Computed values

monoclinic ZrO2 (P21/c), Si on Zr's site next to a vacancy of O, charge +2, at a 4-fold site of O and a 3-fold site of O, C1 symmetry / HSE06 at r2SCAN's lattice / mean distance from Si to 4 O neighbours (for the defect's Si): 1.676 Å
α-quartz GeO2 (P3121), Hf on Ge's site next to Si on Ge's site, charge 0, C1 symmetry / RPBE at r2SCAN's lattice / mean distance from Si to 4 O neighbours (for the defect's Si): 1.639 Å
ZnO, silicon-for-zinc substitution complexed with a zinc vacancy defect (Si_Zn–v_Zn), defect charge 0, C1 point symmetry / r2SCAN (remark: further local modes may be missing) / mean distance from Si to 4 O neighbours (for the defect's Si): 1.657 Å / net spin moment: 0 μB